r²SCAN with spin–orbit coupling gives electrons in CaPd(BO3)2 in R-3 a thermoelectric power at 600 K and a carrier density of 1e+18 cm⁻³ of -828 μV/K, a thermoelectric power at 600 K and a carrier density of 1e+19 cm⁻³ of -630 μV/K, a thermoelectric power at 600 K and a carrier density of 1e+20 cm⁻³ of -432 μV/K and a thermoelectric power at 600 K and a carrier density of 1e+21 cm⁻³ of -233 μV/K. r²SCAN with spin–orbit coupling gives valence-band holes in SnSr$_4$Te$_5$ in I4/mmm (remark: The undoped crystal's own electrons and holes change the coefficient by 10 μV/K or more up to 10¹⁸ per cm³ at 900 K, and the second set's often at heavier doping and lower temperature too. Those values hang on the gap, and on giving electrons and holes the same relaxation time. r2SCAN usually makes a gap too narrow. HSE06 gives these bands a gap of 1.08 eV) a thermoelectric power at 600 K and a carrier density of 1e+18 cm⁻³ of 463 μV/K, a thermoelectric power at 600 K and a carrier density of 1e+19 cm⁻³ of 266 μV/K, a thermoelectric power at 600 K and a carrier density of 1e+20 cm⁻³ of 101 μV/K and a thermoelectric power at 600 K and a carrier density of 1e+21 cm⁻³ of 57 μV/K. HSE06 with spin–orbit coupling gives conduction electrons in ordered Mg$_{0.5}$Cd$_{0.5}$Te in Pmn2$_1$ a thermoelectric power at 600 K and a carrier density of 1e+18 cm⁻³ of -349 μV/K, a thermoelectric power at 600 K and a carrier density of 1e+19 cm⁻³ of -166 μV/K and a thermoelectric power at 600 K and a carrier density of 1e+20 cm⁻³ of -53 μV/K. HSE06 with spin–orbit coupling gives valence-band holes in KP in P2$_1$2$_1$2$_1$ a thermoelectric power at 600 K and a carrier density of 1e+18 cm⁻³ of 670 μV/K, a thermoelectric power at 600 K and a carrier density of 1e+19 cm⁻³ of 472 μV/K, a thermoelectric power at 600 K and a carrier density of 1e+20 cm⁻³ of 279 μV/K and a thermoelectric power at 600 K and a carrier density of 1e+21 cm⁻³ of 127 μV/K. r²SCAN with spin–orbit coupling gives conduction electrons in Ag$_2$F$_6$Ge in P2$_1$/c a thermoelectric power at 600 K and a carrier density of 1e+18 cm⁻³ of -502 μV/K, a thermoelectric power at 600 K and a carrier density of 1e+19 cm⁻³ of -306 μV/K and a thermoelectric power at 600 K and a carrier density of 1e+20 cm⁻³ of -130 μV/K. HSE06 with spin–orbit coupling gives valence-band holes in O$_4$Y$_2$ in C2/m a thermoelectric power at 600 K and a carrier density of 1e+18 cm⁻³ of 801 μV/K, a thermoelectric power at 600 K and a carrier density of 1e+19 cm⁻³ of 603 μV/K, a thermoelectric power at 600 K and a carrier density of 1e+20 cm⁻³ of 405 μV/K and a thermoelectric power at 600 K and a carrier density of 1e+21 cm⁻³ of 213 μV/K. HSE06 with spin–orbit coupling gives holes in HfZrO4 in P21 a thermoelectric power at 600 K and a carrier density of 1e+18 cm⁻³ of 759 μV/K, a thermoelectric power at 600 K and a carrier density of 1e+19 cm⁻³ of 561 μV/K, a thermoelectric power at 600 K and a carrier density of 1e+20 cm⁻³ of 366 μV/K and a thermoelectric power at 600 K and a carrier density of 1e+21 cm⁻³ of 192 μV/K. HSE06 with spin–orbit coupling gives holes in K3SbSe4 in R3c a thermoelectric power at 600 K and a carrier density of 1e+18 cm⁻³ of 682 μV/K, a thermoelectric power at 600 K and a carrier density of 1e+19 cm⁻³ of 484 μV/K, a thermoelectric power at 600 K and a carrier density of 1e+20 cm⁻³ of 291 μV/K and a thermoelectric power at 600 K and a carrier density of 1e+21 cm⁻³ of 124 μV/K. HSE06 with spin–orbit coupling gives conduction electrons in Cl$_6$Cs$_2$Ti in Fm$\bar{3}$m a thermoelectric power at 600 K and a carrier density of 1e+18 cm⁻³ of -800 μV/K, a thermoelectric power at 600 K and a carrier density of 1e+19 cm⁻³ of -601 μV/K, a thermoelectric power at 600 K and a carrier density of 1e+20 cm⁻³ of -403 μV/K and a thermoelectric power at 600 K and a carrier density of 1e+21 cm⁻³ of -206 μV/K. r²SCAN with spin–orbit coupling predicts that valence-band holes in BaHfO$_6$SnSr in F$\bar{4}$3m has a thermoelectric power at 600 K and a carrier density of 1e+18 cm⁻³ of 806 μV/K, a thermoelectric power at 600 K and a carrier density of 1e+19 cm⁻³ of 608 μV/K, a thermoelectric power at 600 K and a carrier density of 1e+20 cm⁻³ of 410 μV/K and a thermoelectric power at 600 K and a carrier density of 1e+21 cm⁻³ of 214 μV/K. HSE06 with spin–orbit coupling gives valence-band holes in As$_2$BaGe$_2$ in P4$_2$mc a thermoelectric power at 600 K and a carrier density of 1e+18 cm⁻³ of 418 μV/K, a thermoelectric power at 600 K and a carrier density of 1e+19 cm⁻³ of 229 μV/K and a thermoelectric power at 600 K and a carrier density of 1e+20 cm⁻³ of 85 μV/K. HSE06 with spin–orbit coupling gives valence-band holes in Ba$_3$N$_2$O$_{12}$Si$_6$ in P$\bar{3}$ a thermoelectric power at 600 K and a carrier density of 1e+18 cm⁻³ of 760 μV/K, a thermoelectric power at 600 K and a carrier density of 1e+19 cm⁻³ of 561 μV/K, a thermoelectric power at 600 K and a carrier density of 1e+20 cm⁻³ of 364 μV/K and a thermoelectric power at 600 K and a carrier density of 1e+21 cm⁻³ of 170 μV/K. r²SCAN with spin–orbit coupling gives conduction electrons in BaCuLaO$_3$ in Cmcm a thermoelectric power at 600 K and a carrier density of 1e+18 cm⁻³ of -683 μV/K, a thermoelectric power at 600 K and a carrier density of 1e+19 cm⁻³ of -485 μV/K, a thermoelectric power at 600 K and a carrier density of 1e+20 cm⁻³ of -286 μV/K and a thermoelectric power at 600 K and a carrier density of 1e+21 cm⁻³ of -96 μV/K. r²SCAN with spin–orbit coupling predicts that valence-band holes in CsH$_6$Li$_2$N$_3$ in Cmcm has a thermoelectric power at 600 K and a carrier density of 1e+18 cm⁻³ of 685 μV/K, a thermoelectric power at 600 K and a carrier density of 1e+19 cm⁻³ of 487 μV/K, a thermoelectric power at 600 K and a carrier density of 1e+20 cm⁻³ of 291 μV/K and a thermoelectric power at 600 K and a carrier density of 1e+21 cm⁻³ of 115 μV/K. r²SCAN with spin–orbit coupling gives valence-band holes in ordered Cd$_{0.2}$Zn$_{0.8}$O in I$\bar{4}$m2 (remark: The undoped crystal's own electrons and holes change the coefficient by 10 μV/K or more up to 10¹⁸ per cm³ at 600 K and up to 10¹⁹ at 900 K, and the second set's often at heavier doping and lower temperature too. Those values, of which some even have their sign reversed, hang on the gap, and on giving electrons and holes the same relaxation time. r2SCAN usually makes a gap too narrow. HSE06 gives these bands a gap of 1.88 eV) a thermoelectric power at 600 K and a carrier density of 1e+18 cm⁻³ of 708 μV/K, a thermoelectric power at 600 K and a carrier density of 1e+19 cm⁻³ of 566 μV/K, a thermoelectric power at 600 K and a carrier density of 1e+20 cm⁻³ of 370 μV/K and a thermoelectric power at 600 K and a carrier density of 1e+21 cm⁻³ of 181 μV/K. hybrid DFT (HSE06) predicts that p-type transport in rhombohedral TlPrTe2 in No. 166 has a thermoelectric power at 600 K and a carrier density of 1e+18 cm⁻³ of 382 μV/K, a thermoelectric power at 600 K and a carrier density of 1e+19 cm⁻³ of 196 μV/K and a thermoelectric power at 600 K and a carrier density of 1e+20 cm⁻³ of 69 μV/K. r²SCAN with spin–orbit coupling gives valence-band holes in PbSn$_3$Te$_4$ in Pm$\bar{3}$m (remark: The undoped crystal's own electrons and holes change the coefficient by 10 μV/K or more up to 10¹⁹ per cm³ at 300 K, up to 10¹⁹ at 600 K and up to 10²⁰ at 900 K, and the second set's often at heavier doping and lower temperature too. Those values hang on the overlap, and on giving electrons and holes the same relaxation time. r2SCAN can close a real gap. HSE06 gives these bands no gap) a thermoelectric power at 600 K and a carrier density of 1e+18 cm⁻³ of 62 μV/K, a thermoelectric power at 600 K and a carrier density of 1e+19 cm⁻³ of 94 μV/K, a thermoelectric power at 600 K and a carrier density of 1e+20 cm⁻³ of 162 μV/K and a thermoelectric power at 600 K and a carrier density of 1e+21 cm⁻³ of 68 μV/K. r²SCAN with spin–orbit coupling gives electrons in ZnGaON in Pca21 a thermoelectric power at 600 K and a carrier density of 1e+18 cm⁻³ of -374 μV/K, a thermoelectric power at 600 K and a carrier density of 1e+19 cm⁻³ of -187 μV/K and a thermoelectric power at 600 K and a carrier density of 1e+20 cm⁻³ of -60 μV/K. HSE06 with spin–orbit coupling predicts that valence-band holes in ordered Hg$_{0.5}$Zn$_{0.5}$Se in Pmn2$_1$ has a thermoelectric power at 600 K and a carrier density of 1e+18 cm⁻³ of 528 μV/K, a thermoelectric power at 600 K and a carrier density of 1e+19 cm⁻³ of 334 μV/K, a thermoelectric power at 600 K and a carrier density of 1e+20 cm⁻³ of 162 μV/K and a thermoelectric power at 600 K and a carrier density of 1e+21 cm⁻³ of 65 μV/K. r²SCAN with spin–orbit coupling gives conduction electrons in BaBi$_2$O$_4$ in R$\bar{3}$m a thermoelectric power at 600 K and a carrier density of 1e+18 cm⁻³ of -778 μV/K, a thermoelectric power at 600 K and a carrier density of 1e+19 cm⁻³ of -580 μV/K, a thermoelectric power at 600 K and a carrier density of 1e+20 cm⁻³ of -382 μV/K and a thermoelectric power at 600 K and a carrier density of 1e+21 cm⁻³ of -184 μV/K. HSE06 with spin–orbit coupling gives electrons in CsAg(NO3)2 in C2/m a thermoelectric power at 600 K and a carrier density of 1e+18 cm⁻³ of -758 μV/K, a thermoelectric power at 600 K and a carrier density of 1e+19 cm⁻³ of -560 μV/K, a thermoelectric power at 600 K and a carrier density of 1e+20 cm⁻³ of -362 μV/K and a thermoelectric power at 600 K and a carrier density of 1e+21 cm⁻³ of -165 μV/K. HSE06 with spin–orbit coupling gives electrons in BiAsO4 in P21/c a thermoelectric power at 600 K and a carrier density of 1e+18 cm⁻³ of -666 μV/K, a thermoelectric power at 600 K and a carrier density of 1e+19 cm⁻³ of -468 μV/K, a thermoelectric power at 600 K and a carrier density of 1e+20 cm⁻³ of -274 μV/K and a thermoelectric power at 600 K and a carrier density of 1e+21 cm⁻³ of -102 μV/K. r²SCAN with spin–orbit coupling predicts that conduction electrons in C$_3$N$_6$Sc$_2$ in R$\bar{3}$c has a thermoelectric power at 600 K and a carrier density of 1e+18 cm⁻³ of -808 μV/K, a thermoelectric power at 600 K and a carrier density of 1e+19 cm⁻³ of -609 μV/K, a thermoelectric power at 600 K and a carrier density of 1e+20 cm⁻³ of -411 μV/K and a thermoelectric power at 600 K and a carrier density of 1e+21 cm⁻³ of -213 μV/K. HSE06 with spin–orbit coupling predicts that conduction electrons in MoO$_2$Cl$_2$·H$_2$O in Pmn2$_1$ has a thermoelectric power at 600 K and a carrier density of 1e+18 cm⁻³ of -784 μV/K, a thermoelectric power at 600 K and a carrier density of 1e+19 cm⁻³ of -586 μV/K, a thermoelectric power at 600 K and a carrier density of 1e+20 cm⁻³ of -387 μV/K and a thermoelectric power at 600 K and a carrier density of 1e+21 cm⁻³ of -183 μV/K. r²SCAN with spin–orbit coupling predicts that electrons in Rb2CdO2 in Pbcn has a thermoelectric power at 600 K and a carrier density of 1e+18 cm⁻³ of -461 μV/K, a thermoelectric power at 600 K and a carrier density of 1e+19 cm⁻³ of -267 μV/K and a thermoelectric power at 600 K and a carrier density of 1e+20 cm⁻³ of -104 μV/K. HSE06 with spin–orbit coupling gives conduction electrons in Ag$_3$PS$_4$ in Pmn2$_1$ a thermoelectric power at 600 K and a carrier density of 1e+18 cm⁻³ of -408 μV/K, a thermoelectric power at 600 K and a carrier density of 1e+19 cm⁻³ of -218 μV/K and a thermoelectric power at 600 K and a carrier density of 1e+20 cm⁻³ of -75 μV/K. r²SCAN with spin–orbit coupling predicts that conduction electrons in O$_4$Sc$_2$Sr in Cmcm has a thermoelectric power at 600 K and a carrier density of 1e+18 cm⁻³ of -565 μV/K, a thermoelectric power at 600 K and a carrier density of 1e+19 cm⁻³ of -368 μV/K, a thermoelectric power at 600 K and a carrier density of 1e+20 cm⁻³ of -181 μV/K and a thermoelectric power at 600 K and a carrier density of 1e+21 cm⁻³ of -57 μV/K. r²SCAN with spin–orbit coupling predicts that conduction electrons in BiLaOS$_2$ in P4/nmm (remark: The undoped crystal's own electrons and holes change the coefficient by 10 μV/K or more up to 10¹⁸ per cm³ at 600 K and up to 10¹⁹ at 900 K, and the second set's often at heavier doping and lower temperature too. Those values hang on the gap, and on giving electrons and holes the same relaxation time. r2SCAN usually makes a gap too narrow. HSE06 gives these bands a gap of 0.68 eV) has a thermoelectric power at 600 K and a carrier density of 1e+18 cm⁻³ of -349 μV/K, a thermoelectric power at 600 K and a carrier density of 1e+19 cm⁻³ of -331 μV/K, a thermoelectric power at 600 K and a carrier density of 1e+20 cm⁻³ of -141 μV/K and a thermoelectric power at 600 K and a carrier density of 1e+21 cm⁻³ of -38 μV/K. HSE06 with spin–orbit coupling predicts that valence-band holes in Be$_2$CuGaSe$_4$ in I$\bar{4}$2m has a thermoelectric power at 600 K and a carrier density of 1e+18 cm⁻³ of 599 μV/K, a thermoelectric power at 600 K and a carrier density of 1e+19 cm⁻³ of 404 μV/K, a thermoelectric power at 600 K and a carrier density of 1e+20 cm⁻³ of 229 μV/K and a thermoelectric power at 600 K and a carrier density of 1e+21 cm⁻³ of 103 μV/K. r²SCAN with spin–orbit coupling predicts that valence-band holes in Bi$_2$Ca in Cmcm (remark: The undoped crystal's own electrons and holes change the coefficient by 10 μV/K or more up to 10²¹ per cm³ at 300 K, up to 10²¹ at 600 K and up to 10²¹ at 900 K, and the second set's often at heavier doping and lower temperature too. Those values, of which some even have their sign reversed, hang on the overlap, and on giving electrons and holes the same relaxation time. r2SCAN can close a real gap) has a thermoelectric power at 600 K and a carrier density of 1e+18 cm⁻³ of -32 μV/K, a thermoelectric power at 600 K and a carrier density of 1e+19 cm⁻³ of -32 μV/K, a thermoelectric power at 600 K and a carrier density of 1e+20 cm⁻³ of -32 μV/K and a thermoelectric power at 600 K and a carrier density of 1e+21 cm⁻³ of -28 μV/K. r²SCAN with spin–orbit coupling gives conduction electrons in H$_2$O$_4$PTl in P2$_1$/c a thermoelectric power at 600 K and a carrier density of 1e+18 cm⁻³ of -649 μV/K, a thermoelectric power at 600 K and a carrier density of 1e+19 cm⁻³ of -451 μV/K, a thermoelectric power at 600 K and a carrier density of 1e+20 cm⁻³ of -253 μV/K and a thermoelectric power at 600 K and a carrier density of 1e+21 cm⁻³ of -78 μV/K. HSE06 with spin–orbit coupling gives holes in SrSn3Te4 in P4/mmm a thermoelectric power at 600 K and a carrier density of 1e+18 cm⁻³ of 383 μV/K, a thermoelectric power at 600 K and a carrier density of 1e+19 cm⁻³ of 279 μV/K, a thermoelectric power at 600 K and a carrier density of 1e+20 cm⁻³ of 130 μV/K and a thermoelectric power at 600 K and a carrier density of 1e+21 cm⁻³ of 55 μV/K.